Formula, Space group, Case, Theory, Remark, Result
AlGaS3, "P-3m1, no. 164", (0001)-oriented surface, r2SCAN+rVV10, about 2.1 eV less on a face of like energy, ionization potential (semilocal DFT) 7.61 eV; semi-local DFT electron affinity (EA) 5.43 eV
Ti4GdC2O4, "P2/c, no. 13", -, r2SCAN, -, incompressibility 190 GPa
AuPdCa2, "P4/mmm, no. 123", -, r2SCAN, -, formation enthalpy -0.75 eV per atom
Bi2GeO5, "Cmc21, no. 36", -, "a calculation of effective masses (r2SCAN on HSE06's structure, without spin-orbit coupling)", -, magnitude of the exchange splitting of the conduction band edge 0.00 eV; splitting between the lowest and next conduction bands at the conduction band minimum 1.07 eV; closest approach in energy of the top valence band to the next lower band around the VBM 0.12 eV; mh* along the lightest direction 1.09 m_0; largest principal effective mass of holes 7.90 m_0; splitting between the spin-up and spin-down valence band maxima 0.00 eV